First-principles data

triclinic Ca$_7$Zr$_8$SbB$_{16}$O$_{48}$(01$\bar{1}$) surface in #2 was studied in DFT-r2SCAN, where its surface energy equals 0.7 J/m².
Within r2SCAN+rVV10, hexagonal Nb$_3$S$_4$(10$\bar{1}$0) surface in #176 is found to have a surface energy of 1.0 J/m².
tetragonal BeCu$_7$(104) surface in #123 was studied in DFT-r2SCAN, where its surface energy equals 1.6 J/m².
Within DFT-r2SCAN, orthorhombic Ba$_3$Pb$_2$B$_3$O$_9$Br(010) surface in #20 is found to have a surface energy of 0.5 J/m².
Within DFT-r2SCAN, the (021) surface of Hg6Si2O7 in C2/m is found to have a surface energy of 0.4 J/m².
monoclinic CuGa$_3$N$_{20}$O$_{56}$(010) surface in #5 was studied in r2SCAN+rVV10, where its surface energy equals 0.2 J/m².
Within DFT-r2SCAN, monoclinic In$_8$GeSi$_7$O$_{28}$(111) surface in #8 is found to have a surface energy of 1.1 J/m².
Within DFT-r2SCAN, tetragonal GaPdZr$_4$(332) surface in #97 is found to have a surface energy of 1.8 J/m².
cubic HfAg$_3$Te$_4$(110) surface in #215 was studied in DFT-r2SCAN, where its surface energy equals 0.4 J/m².
The (212) surface of CeRh2Au in P4/mmm was studied in DFT-r2SCAN (remark: perhaps lowered by a distortion), where its surface energy equals 1.5 J/m².
monoclinic GaZn$_2$Ba$_3$(131) surface in #15 was studied in DFT-r2SCAN, where its surface energy equals 0.5 J/m².
spinel V$_2$MnO$_4$(310) surface was studied in DFT-r2SCAN (remark: may be polar), where its surface energy equals 1.5 J/m².
trigonal Cu$_2$OsHf$_3$(10$\bar{1}$2) surface in #164 was studied in DFT-PBEsol, where its surface energy equals 2.0 J/m².
hexagonal Ti$_3$Hf(10$\bar{1}$0) surface in #194 was studied in DFT-r2SCAN, where its surface energy equals 2.1 J/m².
rhombohedral Cd$_3$IrLa$_3$(11$\bar{2}$0) surface in #148 was studied in DFT-r2SCAN, where its surface energy equals 0.7 J/m².
Within DFT-r2SCAN, the (114) surface of La2HgO2S2 in P42/nmc is found to have a surface energy of 0.7 J/m².
tetragonal ReCr$_4$(121) surface in #87 was studied in DFT-r2SCAN, where its surface energy equals 2.8 J/m².
Within r2SCAN+rVV10, the (10-14) surface of Sc2PbP in R-3m is found to have a surface energy of 1.0 J/m².
orthorhombic Pd$_4$La$_3$Ge$_4$(103) surface in #71 was studied in DFT-r2SCAN, where its surface energy equals 1.2 J/m².
Within DFT-r2SCAN, orthorhombic CoSc$_3$(010) surface in #63 (spin-paired calculation) is found to have a surface energy of 1.0 J/m².
Within DFT-r2SCAN, hexagonal Co$_4$CeB(21$\bar{3}$0) surface in #191 is found to have a surface energy of 2.1 J/m².
tetragonal Ac$_4$PbTe$_3$(001) surface in #139 was studied in r2SCAN+rVV10, where its surface energy equals 0.6 J/m².
A (121) slab of tetragonal zinc thioaluminate (ZnAl$_2$S$_4$) in #82 was studied in r2SCAN+rVV10, where its surface energy equals 0.9 J/m².
tetragonal Ru$_2$ZrY(103) surface in #123 was studied in r2SCAN+rVV10, where its surface energy equals 2.4 J/m².
Within DFT-r2SCAN, monoclinic Ta$_2$ThO$_7$(20$\bar{1}$) surface in #12 is found to have a surface energy of 0.9 J/m².
The (0001) surface of HfZr3O in R-3 was studied in DFT-r2SCAN, where its surface energy equals 1.8 J/m².
The (311) surface of Co3O4 in Fd-3m was studied in DFT-r2SCAN (remark: may be polar), where its surface energy equals 2.0 J/m².
monoclinic GdK$_3$Br$_6$(111) surface in #5 was studied in r2SCAN+rVV10, where its surface energy equals 0.2 J/m².
tetragonal Al$_{24}$Ti$_7$Sb(100) surface in #123 was studied in DFT-r2SCAN, where its surface energy equals 1.6 J/m².
Within DFT-r2SCAN, the (0001) surface of PrEu in P-6m2 is found to have a surface energy of 0.7 J/m².
tetragonal SnGe$_2$Si(001) surface in #122 was studied in DFT-r2SCAN (remark: may be polar), where its surface energy equals 1.0 J/m².
orthorhombic AlCo$_2$Lu$_2$(013) surface in #71 was studied in DFT-r2SCAN, where its surface energy equals 1.6 J/m².